r2SCAN gives CsC$_{4}$O$_{2}$N$_{2}$H$_{3}$S (C2/m) an energy separation ΔE to the next valence band of 0.33 eV.
r2SCAN predicts that Na2TlGaF6 (R3) has a calculated direct band gap with SOC of 5.02 eV.